DFT results

Calculations on hexagonal Co(0001) with a NdZn(111) overlayer, lattice match 2 with r2SCAN+rVV10 yield an ideal work of separation (W$_{sep}$) of 2.99 J m-2, a d$_{min}$ (film–substrate) of 2.41 Å and a contact potential difference of -1.59 eV.